First-principles data

* Cd diffusion in bulk fcc Cu: r2SCAN meta-GGA (remark: this method missed its lab check) energy of the substitutional Cd above the most stable state of Cd there 0.00 eV, energy of the pair of substitutional Cd and a vacancy on Cu sites above the most stable state of Cd there 0.91 eV